Q: What does r2SCAN+rVV10 give for CsLi$_{2}$BP$_{2}$ in I4/mmm?
A: The ρ$_{calc}$ is 2.77 g/cm3, the E$_{compound}$ − E$_{competing}$ phases is 60 meV/atom and the cohesive energy is 3.50 eV atom⁻¹.

Task: estimate the r²SCAN result for Sr2MgOsO6 in I4/m.
Answer: ρ$_{calc}$ 6.60 g/cm3, E$_{compound}$ − E$_{competing}$ phases -50 meV/atom and cohesive energy 5.52 eV atom⁻¹